Simulation summary

[r2SCAN+rVV10//rev-vdW-DF2] *MoBr2 + *H → *MoBr + *HBr over Mo/N-terminated β-phase Mo2N(001) (remark: this method puts whole depositions too far uphill): energy change of the surface reaction, each species adsorbed on its own = 2.50 eV
[r2SCAN+rVV10] free-standing (10-11) film of 6 cation layers cut from hexagonal (P-3m1) La2O3, orientation given in the axes of a 3.9 × 3.9 × 6.1 Å cell, both faces clean (remark: not checked against measurements): longitudinal surface stress along the 3.93 Å edge of the surface cell (negative if compressive) = -3.55 N/m, surface stress perpendicular to the 3.93 Å cell edge (tensile positive) = 1.04 N/m, magnitude of the surface stress fxy (x along the 3.93 Å cell edge) = 0.00 N/m
[PBEsol on HSE06 geometries] monoclinic ZrO2 (P21/c), point defect As_O, charge 0, spin 1/2, on the O site with 3 Zr at a mean 2.09 Å, about C1 symmetry, nucleus: As with 4 Zr at 2.49 to 2.83 Å and 3 O at 2.60 to 2.81 Å, part of the defect and with the most spin (remark: this charge is never the stable one; the isotropic part lacks core polarization; in a test radical the isotropic part was over 25% off the all-electron value): A_iso(⁷⁵As) = 18.7 MHz, b(⁷⁵As) (anisotropic hf term, A∥ = a + 2b) = 199 MHz
[RPBE ΔSCF on r2SCAN+rVV10 geometries] bare Rh(111), Mg atom (in C5H5Mg; bonded to 5 C, and to 3 Rh of the surface) of reacted MgCp2 (split into C5H5Mg (on Rh) and C5H5 (on Rh)), coverage 1.01 per nm² (remark: not checked against measurements; other products may be lower): core-level Mg 2p3/2 binding-energy shift (relative to Mg bonded to 10 C in gaseous MgCp2, after adding the adsorbate-free surface's work function) = -2.05 eV
[r2SCAN molecular dynamics] pristine tungsten (100) surface, one impact of a neutral 8 eV He atom, projectile launched perpendicular to the surface, aimed to miss top-layer tungsten by 0.93 Å and tungsten 1.5 Å deep by 1.44 Å, 0 K substrate, depths taken from the highest host atom, negative above it (remark: one trajectory, not a mean): projectile depth position (t = 19.6 fs) = -0.64 Å, projectile depth position (t = 23.6 fs) = -0.63 Å, projectile depth position (t = 32 fs) = -1.17 Å, projectile depth position (t = 39.1 fs) = -1.97 Å, projectile depth position (t = 42.5 fs) = -2.39 Å, projectile depth position (t = 49.4 fs) = -3.24 Å
[r2SCAN ΔSCF on r2SCAN+rVV10 geometries] Si(100)-p(2×2) (clean, buckled dimers), surface Si atom (bonded to 3 Si, and to O of the adsorbate; 0.4 Å below the adsorbate-free surface's top heavy atom) beside intact adsorbed SiMe3(OMe), at a coverage of 0.85/nm² (remark: its lab check passed, but had no case like this; at best metastable, as a reacted form is lower): Si 2p3/2 binding energy (referenced to the vacuum level of the adsorbate-free surface, calibrated to one measured line) = 105.26 eV, Si 2p3/2 CLS relative to the substrate component = 1.02 eV, Si 2p3/2 XPS shift due to initial-state effects, measured from the substrate's own peak = 0.89 eV, final-state (screening) contribution to the Si 2p3/2 binding energy shift from the substrate line = 0.13 eV
[DFT (LDA)] RP-structured Sr3Ti2O7, (001) film clamped to the lattice of SrVO3, space group Ccce, the ideal Ruddlesden-Popper cell's axes a ≤ b (remark: not checked against measurements): lattice parameter a = 3.776 Å, b = 3.776 Å, c-axis length = 20.375 Å, V per formula unit = 145.27 Å3, mean interoctahedral B–X–B bond angle = 171.1 °
[rev-vdW-DF2] reaction Ru(C2H5)Cp(CO)2* → Ru(C2H4)Cp(CO)2* + H* on Ru(0001) precovered with 5.0 O per nm², simulation cell of 1.59 nm² in the surface plane (remark: this method missed its lab check on clean surfaces' barriers): activation energy from the adsorbed reactant = 0.80 eV, transition-state energy referenced to the vapor-phase reactant = -1.39 eV, change in transition-state energy from the clean surface, with both energies relative to the gas = 0.72 eV
[optB88-vdW on rev-vdW-DF2 geometries] pristine (0001) facet of Co, ordered monolayer of the carboxylic acid C9H18O2 (R-COOH → RCOO* + ½ H2, R = octyl), 5.44 molecules/nm², 2 per cell (remark: not checked against measurements): per-molecule reaction energy ΔEr (from the uncoated surface and gaseous reactant, ΔEr < 0 favorable) = -1.98 eV
[ωB97M-V//ωB97X-D3(BJ)] IrH3 → IrH2 + H (gas phase) (remark: not checked against measurements): bond dissociation energy (BDE) at 0 K = 3.10 eV
[RPBE] fcc Cu(111) / bcc Mo(110) junction, energetically preferred of 3 small samples, layers given bottom to top with 10 and 8 surface cells, strained no more than 0.9%, upper close-packed rows at 6° to the lower, approx. 50% of atoms randomly exchanged between the two atomic layers at the interface (remark: the same calculation in r2SCAN missed its lab check; the mixing is imposed, and needn't be stable): work of adhesion (WoA) at the bottom Cu/top Mo interface, incl. demixing energy = 1.70 J m⁻²
[r2SCAN+rVV10] Mo-site Re in free-standing 2H-MoSe2 single layer (remark: not checked against measurements): defect formation energy in the neutral charge state, with chemical potentials set by hcp Re and bcc Mo = 1.87 eV
[RPBE ΔSCF on r2SCAN+rVV10 geometries] Ir(111)-(2×2)-O (θ = 1/4, fcc sites), F atom (bonded to Ir of the surface) of intact adsorbed ClF3, at a coverage of 0.98/nm² (remark: its lab check passed, but had no case like this; partly dissociated, with a bond stretched by over 18%; at best metastable, as a reacted form is lower): F 1s core-electron binding energy (CEBE) from EF on a scale anchored to one measured line = 682.64 eV
[DFT-r2SCAN] a-In-Ga-O (In:Ga = 1:2) containing an H_i defect, charge -1, hydroxyl configuration, O coordinated to Ga at 2.01 Å and In at 2.20 Å, second-nearest O to H at 2.42 Å (remark: a learned potential made the glass; this method's wavenumbers just missed their lab check): harmonic O-H stretching frequency = 3622 cm^-1, O–H distance = 0.973 Å, net atomic charge of H from Bader analysis = 0.58 e
[r2SCAN+rVV10] model native oxide of Cu: Cu2O(100), bridging OH coverage 5.6 per nm², reaction pyridine → C5H4N* + H* (by C-H scission), lateral cell area: 1.43 nm² (remark: not checked against measurements): annealed-surface reaction energy, separated reactants to adsorbed products = -0.40 eV
[PBEsol at r2SCAN's lattice] low quartz (SiO2), Zr_Si-C_O associate, defect charge +2, C1 point symmetry: d(C–O) at the defect = 1.269 Å